DFT results

- NbRh7 (space group Fm-3m): DFT-r2SCAN enthalpy of formation -0.26 eV per atom
- ilmenite-type ZnGeO₃: DFT-PBEsol enthalpy of formation -1.66 eV per atom
- Al₂NbTi (space group Fm-3m): PET-OMAD-S (machine-learned potential) enthalpy of formation -0.17 eV per atom
- In₂YRbF₆ (space group R3): DFT-PBEsol enthalpy of formation -2.79 eV per atom
- TaW2MoN4 (space group Pmm2): DFT-HSE06 (remark: doubtful: it includes the strain energy of another functional's geometry) enthalpy of formation -0.40 eV per atom
- HgTlCsS₂ (space group P2/c): PET-OMAD-S (machine-learned potential) enthalpy of formation -0.56 eV per atom
- ordered GaP₀.₂₅As₀.₇₅ (space group I-42m): PET-OMAD-S (machine-learned potential) enthalpy of formation -0.33 eV per atom
- ZnMoSc₂ (space group P4/mmm): DFT-HSE06 (remark: doubtful: it includes the strain energy of another functional's geometry) enthalpy of formation 0.02 eV per atom
- Cd₂GeTe₄ (space group I-4): optB88-vdW enthalpy of formation -0.24 eV per atom
- RhTa₂ (space group I4/mcm): SCAN (remark: doubtful: it includes the strain energy of another functional's geometry) enthalpy of formation -0.36 eV per atom
- In2Ga2PAs3 (space group P3m1): DFT-PBEsol enthalpy of formation -0.21 eV per atom
- Bi₃Al₂Ga (space group Pmn2₁): PET-OMat-S (machine-learned potential) enthalpy of formation 0.09 eV per atom
- Al₅InN₆ (space group P3m1): LAK (remark: doubtful: it includes the strain energy of another functional's geometry) enthalpy of formation -1.29 eV per atom
- ordered ZrS₀.₅Se₁.₂₅Te₀.₂₅ (space group P3m1): HSE06+D3(BJ) (remark: doubtful: it includes the strain energy of another functional's geometry) enthalpy of formation -1.54 eV per atom
- ordered LaAl₀.₅Ga₀.₅O₃ (space group R-3): LAK (remark: doubtful: it includes the strain energy of another functional's geometry) enthalpy of formation -3.35 eV per atom
- SnInTlZnP₄ (space group I-4): DFT-r2SCAN enthalpy of formation -0.18 eV per atom
- ordered ZnSn₀.₅Si₀.₅Sb₀.₅As₁.₅ (space group P1): BEEF-vdW enthalpy of formation -0.12 eV per atom
- Pt₂Rh₂V₃Ti (space group Fmmm): GAM enthalpy of formation -0.42 eV per atom
- α-AlF₃ (space group R-3c): RPA@r2SCAN enthalpy of formation -3.83 eV per atom; vs experimental value: formation enthalpy = -1510.4 kJ/mol (single crystal, 298.15 K, fluorine combustion calorimetry)
- NbIn₃S₄ (space group I-43m): DFT-PBEsol enthalpy of formation -0.53 eV per atom
- Bi₂SnMg (space group I-42d): BEEF-vdW (remark: doubtful: it includes the strain energy of another functional's geometry) enthalpy of formation 0.01 eV per atom
- ordered Sn₀.₅Ge₀.₅Se₂ (space group P-42c): optB88-vdW (remark: doubtful: it includes the strain energy of another functional's geometry) enthalpy of formation -0.24 eV per atom
- ordered Hf₁.₅Zr₀.₅CN (space group P-6m2): DFT-PBEsol enthalpy of formation -1.32 eV per atom
- TaK₂SCl₅ (space group I4mm): DFT-PBEsol enthalpy of formation -1.62 eV per atom